We ran harmonic transition-state theory on rev-vdW-DF2 on the reaction SiFI* → SiF* + I* on Si-terminated tetragonal MoSi2(112) (remark: this method missed its lab check on barriers; the surface itself rearranges) and found that its log₁₀(k_−1/s⁻¹), reverse step, per site with θ = 1 for each reacting adsorbate, T = 300 °C is 9.5. When the reconstructed clean β-Ga2O3(010) surface after adsorption of 2.9 HCl molecules per nm² (1.37 nm² cell) is calculated with HSE06//r2SCAN+rVV10, the Ev of the slab's upper half relative to E_vac is -8.54 eV and the conduction band minimum of the slab's upper half relative to vacuum is -3.91 eV. When tricarbonyl(2,3-dimethylbutadiene)ruthenium adsorbed on a full inhibitor layer of pyridine (bound by pyridine → C5H4N* + ½ H2; 4.7 per nm²), less one molecule per cell, on bare Cu(111) (1.48 nm² cell) is calculated with transition-state theory on r2SCAN+rVV10 (remark: not checked against measurements; with estimated vibrations), the activation energy for molecular desorption from the Arrhenius equation at 250 °C is 0.81 eV, the log10(A_des / s⁻¹) for molecular desorption at 250 °C is 18.4, the log10 of the rate coefficient for molecular desorption in s⁻¹ at 150 °C is 8.8, the log10 of the rate coefficient for molecular desorption in s⁻¹ at 250 °C is 10.7 and the log10 of the rate coefficient for molecular desorption in s⁻¹ at 350 °C is 11.9. We ran transition-state theory on r2SCAN+rVV10 on the etch step H2O2(g) → H2O (near the surface, with no covalent bond to it) + O (on the site's own Si and its neighbour Si), with the surface's Si-Si (the named bond) parted (the first reaction of H2O2 near the Si-Si dimer bond of (*Ge)(*Si)(*SiH)SiH; Ge in place of one of the site's Si neighbours) on Si(100)-(2×1):H with one H on each dimer atom (1.18 nm² cell) (remark: this method missed its lab check on barriers; another bond may react more easily) and found that its log10 of the rate of passing over the activation barrier in s⁻¹ per available site, gas reactant at 1 Torr, 25 °C is -6.1, its log10 of the rate of passing over the activation barrier in s⁻¹ per available site, gas reactant at 1 Torr, 250 °C is -2.4, its log10 of the rate of passing over the activation barrier in s⁻¹ per available site, gas reactant at 1 Torr, 600 °C is -0.2, its log10 of the rate constant (s⁻¹) from the adsorbed state at 25 °C is 0.3 and its log10 of the rate constant (s⁻¹) from the adsorbed state at 250 °C is 5.3. We ran r2SCAN molecular dynamics on a primary O recoil in hafnium oxide (monoclinic baddeleyite structure, axes a < b < c, β = 99°, bonded to 4 Hf, 192-atom cell at 0 K, kicked along [1 0.07 0.37], 61° from pointing at a bonded neighbour, on a line that passes 0.9 Å from the O atom 2.8 Å ahead, one trajectory after a recoil of 27.1 eV) and found that its residual Hf vacancy count is 0.00, its residual O vacancy count is 1, its number of displaced atoms remaining (interstitial, off-site or antisite) is 2, its number of atoms relocated to another lattice site of their own species is 2 and its distance between the initial and final positions of the primary knock-on atom (PKA) is 3.5 angstrom. When the gas-phase dissociative ionization e⁻ + CHF2CF2CHF2 → CHF2CF2CHF + F⁺ + 2 e⁻ (parent molecule: 1,1,2,2,3,3-hexafluoropropane) is calculated with r2SCAN-D4//ωB97X-D3(BJ), the 0 K thermochemical threshold energy is 22.36 eV. We ran RPBE//rev-vdW-DF2 on CH2C(CH)O on Ru(10-15) (remark: the same calculation in rev-vdW-DF2 missed its lab check) and found that its formation energy w.r.t. CH4(g) + H2O(g) + H2(g) is 3.59 eV. We ran rev-vdW-DF2 on the elementary step *Al(CH3CH(CH2)CH3) → *Al + *CH3CH(CH2)CH3 on the Al termination of Al3Ti(110) (remark: this method missed its lab check) and found that its transition-state energy relative to the adsorbed reactant is 1.08 eV.